* electron-induced heterolytic cleavage TiClBr₂ → TiBr₂⁺ + Cl⁻ in the gas phase: r²SCAN-D4//ωB97X-D3(BJ) (remark: not checked against measurements) thermochemical threshold at 0 K 8.88 eV
* dissociative ionization of gas-phase WO₂Br₂ by electron impact to give WOBr₂⁺ + O + 2e⁻: CCSD(T)//ωB97X-D3(BJ) (remark: not checked against measurements; some of this molecule's thresholds have a large triples correction) thermochemical threshold at 0 K 15.54 eV
* the gas-phase ion-pair formation e⁻ + MoF5(NCO) → MoF5⁺ + NCO⁻ + e⁻: ωB97M-V//ωB97X-D3(BJ) (remark: not checked against measurements) thermochemical threshold at 0 K 8.93 eV
* gas-phase DEA reaction MnOBr + e⁻ → MnBr + O⁻: B2GP-PLYP-D3(BJ)//ωB97X-D3(BJ) (remark: not checked against measurements) thermochemical threshold at 0 K 2.38 eV